Computed values

DFT-PBE gives GaAlAsBi (space group #25) a ΔE$_{f}$ of -0.13 eV per atom.

DFT-PBEsol predicts that Hg$_{2}$In (space group #139) has an a-axis length of 3.683 angstrom, a c-axis lattice parameter of 10.72 angstrom, a calculated density of 11.79 g cm⁻³ and an average nearest-neighbor distance of 3.149 angstrom.

DFT (r2SCAN) predicts that Ba$_{3}$ZrTi$_{2}$O$_{9}$ (space group #25) has a volume of 13.7 Å³ per atom.

DFT (r2SCAN) predicts that AsNbO$_{4}$ (space group #2) has a calculated density of 4.650 g cm⁻³, an average nearest-neighbor distance of 1.811 angstrom, an a-axis length of 5.439 angstrom, a b of 7.596 angstrom, a c-axis lattice parameter of 8.229 angstrom and an average As-site bond length (first coordination sphere) of 2.430 angstrom.

DFT-PBEsol gives ScInY$_{2}$O$_{6}$ (space group #146) (ε$_{biax}$ = -1% in the (10-10) plane) a strain energy per atom of 1.972 meV atom⁻¹ and an average of the two in-plane principal stresses (tension taken as positive) of -2.205 GPa.

B3LYP predicts that half-Heusler TiCoSb (space group F-43m) (at 6 GPa) has a calculated minimum vertical band gap of 3.012 eV.

LAK gives SrSbP (space group #129) (+2.4% biaxial strain in (001), no Poisson relaxation) a strain energy per atom of 11.56 meV atom⁻¹ and an average of the two in-plane principal stresses (tension taken as positive) of 2.502 GPa.

HSE06@PBE gives Y$_{2}$GeSiO$_{7}$ (space group #8) (-1% [001] uniaxial strain) a calculated minimum vertical band gap of 6.326 eV.